formula & space group & theory & calculated lowest direct bandgap [eV] \\
\hline
cubic PbZr$_{3}$O$_{8}$ & P$\bar{4}$3m, no. 215 & GW (G0W0@LDA) & 3.692 \\